Computed values

[hybrid DFT (HSE06)] orthorhombic InGaNSb [Pmn2₁], (100) face, 7.6-Å-thick slab (remark: doubtful: it includes the strain energy of another functional's geometry): surface energy σ = 0.25 J/m^2
[DFT (LDA)] orthorhombic TiTa₂Mo [Immm], (010) face, 4.6-Å-thick slab: N(E) within ~0.2 eV of EF = 1.582 states/eV per atom
[WC] trigonal TiSi₃O₈ [P3], Si-site B (B_Si) (site 2 of 3), 1/9 substitution: calculated largest spacing between adjacent energy levels near the Fermi level = 3.757 eV, calculated HOMO-LUMO gap = 0.000 eV
[MACE-MPA-0 (machine-learned potential)] rhombohedral LaYSeS [R3m], Y-site In (In_Y), 1/7 substitution: ΔE_sub = 2.91 eV